DFT results

| formula | symmetry | method | largest spin moment on one atom [μB] |
|---|---|---|---|
| K2CuF2Br2 | C2/m, #12 | PBEsol+U | 0.681 |